Q: What does DFT-r2SCAN give for La5Ru2Ir in I4/mcm?
A: The Ir quadrupolar coupling magnitude is 226 MHz and the highest Ir NQR frequency is 113 MHz.